DFT results

Within DFT (LDA), the neutral sulfur self-interstitial (S_i) in ordered CdS0.875Se0.125 (No. 160) (simulation box of 48 atoms) is found to have a calculated energy gap between occupied and unoccupied states of 0.044 eV.

An arsenic atom occupying a germanium lattice site (As_Ge) (site 1 of 2) in SrGe2 (strontium digermanide) (No. 166) (substitution level 1/16) was studied in hybrid DFT (HSE06), where its calculated energy gap between occupied and unoccupied states equals 0.000 eV.

Within CAM-B3LYP, a neutral Ga vacancy (site 1 of 6) in InGa6As7 (R3m) (42-atom cell) is found to have a calculated energy gap between occupied and unoccupied states of 0.000 eV, a M_tot per cell of 1 μB and a maximum spin magnetic moment on a single atom of 0.295 μB.

Within HSEsol, a neutral vacancy on the silicon sublattice (V_Si) (site 1 of 7) in Si7Ge2Sn5 (No. 8) (simulation box of 42 atoms) (remark: doubtful: the moment doesn't fit the electron count, so bands are partly filled on this k-mesh) is found to have a calculated energy gap between occupied and unoccupied states of 0.000 eV, a M_tot per cell of 0.999 μB and a maximum spin magnetic moment on a single atom of 0.120 μB.

Within hybrid DFT (HSE06), a neutral vacancy on the silicon sublattice (V_Si) (next to 2 Si and 2 Sn) in ordered Sn0.375Si0.625 (No. 115) (simulation box of 32 atoms) is found to have a calculated energy gap between occupied and unoccupied states of 0.000 eV.

Within DD-RSH-CAM, a neutral vacancy on the aluminum sublattice (V_Al) (site 1 of 2) in Ga3Al4N7 (No. 12) (simulation box of 42 atoms) is found to have a calculated energy gap between occupied and unoccupied states of 0.000 eV, a M_tot per cell of 3 μB and a maximum spin magnetic moment on a single atom of 0.471 μB.

Within vdW-DF2, Ni substituting for Ag in AgCu2PS4 (Pmn21) (1 in 4) is found to have a calculated energy gap between occupied and unoccupied states of 0.087 eV.

A neutral vacancy on the selenium sublattice (V_Se) in CsCrSe2 (No. 166) (simulation box of 52 atoms) was studied in RS-DDH, where its calculated energy gap between occupied and unoccupied states equals 0.392 eV, its M_tot per cell equals 41 μB and its maximum spin magnetic moment on a single atom equals 3.542 μB.

A lead atom occupying a tin lattice site (Pb_Sn) in velikite (Cu2HgSnS4) (substitution level 1/4) was studied in DFT (r2SCAN), where its calculated energy gap between occupied and unoccupied states equals 0.000 eV.

Within hybrid DFT (HSE06), a copper atom occupying a zinc lattice site (Cu_Zn) in PbCd2ZnSe4 (No. 8) (substitution level 1/4) (remark: doubtful: the run may have ended in a false, metastable or unconverged electronic or spin state) is found to have a calculated energy gap between occupied and unoccupied states of 0.000 eV.

In8PCAs6 (Amm2) (far pair) was studied in DFT (r2SCAN), where its calculated energy gap between occupied and unoccupied states equals 0.000 eV.

A bismuth atom occupying a mercury lattice site (Bi_Hg) (site 2 of 3) in ordered Hg0.6Zn0.4Se (No. 8) (substitution level 1/9) was studied in DFT (r2SCAN), where its calculated energy gap between occupied and unoccupied states equals 0.000 eV.